{"compound": "gas-phase ion-pair formation e⁻ + SiMe2(CF3) → SiMe2⁺ + CF3⁻ + e⁻", "method": "r2SCAN-D4//ωB97X-D3(BJ)", "remark": "not checked against measurements", "thermochemical threshold energy at 0 K [eV]": 8.79}
{"compound": "gaseous AsMe2(iPr)", "system": "name: isopropyldimethylarsine", "method": "PBE0-D3(BJ)//ωB97X-D3(BJ)", "vertical ionization energy [eV]": 8.28, "adiabatic ionization energy [eV]": 7.63}
{"compound": "O-covered TiN(111) (1 ML O in the sites the next N layer would occupy), 1/3 of the O carrying H", "system": "reaction Ru(chd)(CO)3 → Ru(chd)(CO)2* + CO (Ru(chd)(CO)3 = tricarbonyl(1,3-cyclohexadiene)ruthenium), 0.93 nm² cell, gas at 10 Pa", "method": "transition-state theory on rev-vdW-DF2//r2SCAN+rVV10", "remark": "this method missed its lab check on sticking probabilities", "Arrhenius activation energy of the reaction from the adsorbed state (250 °C) [eV]": 1.64, "log10 of the rate constant of the reaction from the adsorbed state in s⁻¹ (250 °C)": -1.2, "log10 of the reverse rate constant in s⁻¹ (250 °C)": 8.6, "log10 of the reaction probability per collision (250 °C)": -13.3}
{"compound": "amorphous Si3N4 with 4.3 NH2 and 4.3 NH per nm²", "system": "O atom (bonded to C and Hf; accepting an H bond from N; one of 3 alike) of intact adsorbed Hf(OMe)4, coverage 0.86 per nm²", "method": "r2SCAN+rVV10", "remark": "one small patch, and a learned potential made the glass; the surface is metastable, as it has a lower form", "bond length O-C [Å]": 1.39, "bond length O-Hf [Å]": 1.98, "hydrogen-bond length from H to its acceptor (accepted from N) [Å]": 2.14, "height above the adsorbate-free surface's top heavy atom [Å]": 0.9}
{"compound": "rock-salt MgO with 1 Ba for Mg in 16 formula units", "system": "stress-free, space group Im-3m, pseudocubic axes a ≤ b ≤ c, single domain at 0 K and fixed strain", "method": "PBEsol", "remark": "not checked against measurements; r2SCAN+rVV10 misses the rise in permittivity seen in real (Be,Mg)O films", "permittivity between fields of ±1 MV/cm (along c)": 20.9, "polarization induced by 1 MV/cm (along c) [μC/cm²]": 1.76, "energy density stored at 1 MV/cm (along c) [J/cm³]": 0.88}
{"compound": "O in place of one Pd atom 4.5 Å below the Pd(111) surface", "system": "O relaxes off the site", "method": "r2SCAN+rVV10 on rescaled rev-vdW-DF2 geometries", "remark": "the same calculation in rev-vdW-DF2 missed its lab check on pure metals", "substitution energy (O taken from gaseous H2O minus H2, Pd returned to solid Pd) [eV]": 3.33}
{"compound": "amorphous Al2O3 with 7.2 OH per nm²", "system": "reaction O-H* + Mo(PhEt)2 → O-Mo(PhEt)(PhEt·H)* (Mo(PhEt)2 = bis(ethylbenzene)molybdenum) at a full inhibitor layer of aniline (bound by aniline + OH* → C6H6N* + H2O; 4.5 per nm²), 1.11 nm² cell, gas at 10 Pa", "method": "transition-state theory on HSE06-D3(BJ)//r2SCAN+rVV10", "remark": "not checked against measurements; a structure isn't fully relaxed; a surface atom is drawn up, over an unknown barrier; crowded by its periodic images; from a constrained structure, not a true saddle; one patch of a glass that a learned potential made; the final products' energy is unknown; the slab has a lower form; with estimated vibrations", "log10 of the net rate per site in s⁻¹, ignoring competing reactions (150 °C)": -109.8, "log10 of the net rate per site in s⁻¹, ignoring competing reactions (250 °C)": -89.3, "log10 of the net rate per site in s⁻¹, ignoring competing reactions (350 °C)": -75.3}
{"compound": "anatase TiO2 with 1 Be for Ti and 2 F for O in 8 formula units", "system": "lowest arrangement found, stress-free, space group P1, the ideal anatase cell's axes a ≤ b", "method": "PBEsol", "remark": "the same calculation in PBEsol on the r2SCAN+rVV10 structure missed its lab check", "optical permittivity along a": 6.04, "optical permittivity along b": 5.51, "optical permittivity along c": 5.43}
{"compound": "bare r-TiO2(110) (r = rutile)", "system": "reaction Ti* + CF3COOH(g) → Ti(CF3COO)* + H* (on O) at a top Ti atom (originally bonded to 5 O), 1.15 nm² cell", "method": "HSE06-D3(BJ)//r2SCAN+rVV10", "remark": "not checked against measurements; sensitive to the slab's thickness", "reaction energy of the ligand's uptake [eV]": -2.25}
{"compound": "H2 on Si-terminated CoSi2(111) with 13.5 preadsorbed Si atoms per nm²", "system": "1.12 nm² cell", "method": "RPBE//rev-vdW-DF2", "remark": "the same calculation in rev-vdW-DF2 missed its lab check on clean surfaces", "adsorption energy (negative if bound) [eV]": 0.02, "change in adsorption energy from the clean surface (positive if weaker) [eV]": 0.01}
{"compound": "Al(N(CH3)2)2Cl on Al-terminated γ-TiAl(110)", "method": "RPBE//rev-vdW-DF2", "remark": "the same calculation in rev-vdW-DF2 missed its lab check on binding energies", "harmonic free energy of adsorption at 10 Pa (200 °C) [eV]": 0.18, "harmonic free energy of adsorption at 10 Pa (300 °C) [eV]": 0.50, "harmonic free energy of adsorption at 10 Pa (400 °C) [eV]": 0.82}
{"compound": "gaseous CrF", "system": "name: chromium monofluoride", "method": "r2SCAN-D4//ωB97X-D3(BJ)", "remark": "not checked against measurements", "vertical ionization energy [eV]": 8.44, "adiabatic ionization energy [eV]": 8.35, "vertical electron affinity [eV]": 0.67, "adiabatic electron affinity [eV]": 0.67, "anion vertical detachment energy [eV]": 0.72}
{"compound": "gas-phase dissociation Nb(NtBu)Br3⁺ → Nb(NtBu)Br2 + Br⁺", "method": "ωB97M-V//ωB97X-D3(BJ)", "remark": "not checked against measurements", "dissociation energy at 0 K [eV]": 6.21}
{"compound": "bare W(110) surface", "system": "reaction [S]* + Ru(EtCp)2 → EtCp* + [S]Ru(EtCp)* (Ru(EtCp)2 = bis(ethylcyclopentadienyl)ruthenium) at a full inhibitor layer of butanethiol (bound by BuSH → C4H9* + S* + ½ H2; 2.7 per nm²), 1.48 nm² cell", "method": "rev-vdW-DF2//r2SCAN+rVV10", "remark": "not checked against measurements; a product has no bond to the surface, and might desorb; the separated products may be too high", "reaction energy (from the separated reactants to the separated products) [eV]": 6.19}
{"compound": "B-Ta2O5", "space_group": "C2/c", "system": "As on O's site, on the 8f site with 2 Ta neighbours at a mean 1.92 Å, in the growth that favours it most, with chemical potentials relative to the elements of 0 eV for As and -3.69 eV for O", "method": "r2SCAN with HSE06 band edges", "remark": "not checked against measurements", "formation energy with Fermi level at valence band top (charge +4) [eV]": -9.13, "formation energy with Fermi level at valence band top (charge +3) [eV]": -6.57, "formation energy with Fermi level at valence band top (charge +2) [eV]": -2.63, "formation energy with Fermi level at valence band top (charge +1) [eV]": 0.67, "formation energy with Fermi level at valence band top (charge 0) [eV]": 4.25, "formation energy with Fermi level at valence band top (charge -1) [eV]": 7.75}
{"compound": "O2/a-SiO2 with 4.1 surface Si-CH3 groups per nm²", "system": "coverage 0.69 per nm², intact", "method": "r2SCAN+rVV10", "remark": "one small patch, and a learned potential made the glass; at best metastable, as a reacted form is lower in r2SCAN+rVV10", "net Bader charge on the adsorbate [e]": -0.01, "vacuum level shift on adsorption [eV]": 0.01, "magnitude of the adsorbate's Hirshfeld spin moment [μB]": 1.97}